Computed values

| compound | space group | system | theory | remark | result |
|---|---|---|---|---|---|
| Ca4H3F5 | Pm | - | r2SCAN | - | computed band-gap energy 5.01 eV |
| HfTa2AlC4 | P1 | - | PBEsol | - | E_form -0.51 eV per atom |
| (100)-oriented YIr2P2 surface | P4/nmm | 8.2 Å film | PBEsol | - | surface energy per unit area 1.48 J/m^2 |
| 4H-Ag | P63/mmc | Sb(Ag) (site 1 of 2), 1 in 36 | HSE06 | doubtful | ΔE_sub -0.15 eV |